crystal	space group	system	method	remark	static dielectric constant ε0	expt.
antifluorite Li2Te	Fm-3m	-	r2SCAN meta-GGA	-	8.1	-
SiAs2O7	P63/m	-	DFT (PBE)	-	9.2	-
w-BN	P63mc	-	DFT (PBE)	-	6.9	BN (phase not stated): static permittivity 7.1 (298 K, from infrared measurement)
HfZrO4	P-4m2	+1% equibiaxial strain in (001)	DFT (PBEsol)	-	90.9	Hf0.5Zr0.5O2 (alloy, Pca21): static permittivity 33.66 (at 100 kHz, 12 nm ALD ferroelectric film between TiN electrodes, annealed at 500 °C, from butterfly-shaped voltage sweep, capacitance-voltage)
Sc8InGaAl2N12	P-1	-4.5% equibiaxial strain in (001)	r2SCAN meta-GGA	doubtful	34.8	-
Ga2BP3	Cc	-	DFT-LDA	-	12.3	-
MgCd2Te3	Imm2	-	DFT (PBEsol)	doubtful	10.2	-
Ga2AlPAs2	P3m1	-0.75% equibiaxial strain in (11-20)	DFT (PBEsol)	doubtful	13.3	-
CuAu-ordered GaAlN2	P-4m2	[001] axis strained uniaxially by -3%	DFT (PBE)	-	9.5	-
zinc blende MgO	-	-	DFT (PBE)	-	6.1	MgO (periclase, Fm-3m): static permittivity 9.8
TiSiC2	P3m1	on the lattice of ZrSiC2	DFT (PBEsol)	doubtful	23.7	-
Janus SnSSe	P3m1	-	PBE+D3(BJ)	doubtful	18.3	-
YSc3GaN5	R3m	-	r2SCAN meta-GGA	-	52.4	-
wurtzite ZnO	P63mc	+1% uniaxial strain along [0001]	DFT (PBE)	doubtful	11.3	unstrained ZnO (P63mc): static permittivity 8.8 (298 K)
wurtzite MgTe	-	uniaxial ε_[0001] = +2.4%, ε⊥ = 0	DFT (PBE)	-	8.2	unstrained MgTe (β, wurtzite, P63mc): static permittivity 6.1
LiInS2	Pna21	-	DFT (PBEsol)	-	8.0	-